Calculated properties

Within PBEsol, a cluster of 6 Mg atoms on the bare (0001) surface of α-Al2O3 (no reaction with the surface) (remark: the same calculation in r2SCAN+rVV10 missed its lab check; the flat form isn't level) is found to have an energy of the heaped or upright form less the flat-lying form of 0.69 eV.

Within rev-vdW-DF2, the Ti_6 cluster on a 1T-HfS2 monolayer (no reaction with the surface) (remark: the same calculation in r2SCAN+rVV10 missed its lab check; its magnetic state differs between methods) is found to have an energy of the heaped or upright form less the flat-lying form of -0.12 eV.

Within r2SCAN+rVV10, Re4 cluster adsorbed on monolayer WSe2 (no reaction with the surface) (remark: this method missed its lab check) is found to have an energy of the heaped or upright form less the flat-lying form of -0.40 eV.

a supported Ru_5 cluster on bare RuO2(110) (no reaction with the surface) was studied in PBEsol (remark: the same calculation in r2SCAN+rVV10 missed its lab check; the slab's magnetism may be an artefact), where its energy of the heaped or upright form less the flat-lying form equals -0.58 eV.

Within RPBE, a 3-atom W cluster on TiN(111), with a full layer of O in the places of the next N, and H on one O in three (no reaction with the surface) (remark: the same calculation in r2SCAN+rVV10 missed its lab check; rests on an intact structure that is metastable against reacting with the surface; an idealized termination; the flat form isn't level) is found to have an energy of the heaped or upright form less the flat-lying form of 0.03 eV.

Within rev-vdW-DF2, a supported Mo_3 cluster on bare GaN(10-10) (no reaction with the surface) (remark: the same calculation in r2SCAN+rVV10 missed its lab check; rests on an intact structure that is metastable against reacting with the surface) is found to have an energy of the heaped or upright form less the flat-lying form of 0.99 eV.

Within r2SCAN+rVV10, Ir4 cluster adsorbed on monolayer MoSe2 (no reaction with the surface) (remark: this method missed its lab check) is found to have an energy of the heaped or upright form less the flat-lying form of -0.82 eV.

Within r2SCAN+rVV10, a 4-atom Ta cluster on W(110) (unreacted with the surface) (remark: this method missed its lab check) is found to have an energy of the heaped or upright form less the flat-lying form of 3.01 eV.

Within RPBE, a 4-atom Cu cluster on Cu(111) (unreacted with the surface) (remark: the same calculation in r2SCAN+rVV10 missed its lab check) is found to have an energy of the heaped or upright form less the flat-lying form of 0.43 eV.

a cluster of 4 copper atoms on the (100) face of silicon (2×1 reconstruction), with one NH2 and one H coadsorbed on every dimer and all NH2 lined up on one side of the row (no reaction with the surface) was studied in PBEsol (remark: the same calculation in r2SCAN+rVV10 missed its lab check; may include a change of the surface itself; an atom lies within the surface; rests on an intact structure that is metastable against reacting with the surface), where its energy of the heaped or upright form less the flat-lying form equals -0.12 eV.

a cluster of 5 Ir atoms on the bare (010) surface of α-MoO3 (no reaction with the surface) was studied in PBEsol (remark: the same calculation in r2SCAN+rVV10 missed its lab check; the flat form isn't level), where its energy of the heaped or upright form less the flat-lying form equals -0.66 eV.

Within r2SCAN+rVV10, a 3-atom Ru cluster on the bare m-HfO2(-111) surface (no reaction with the surface) (remark: this method missed its lab check; the flat form isn't level) is found to have an energy of the heaped or upright form less the flat-lying form of -0.14 eV.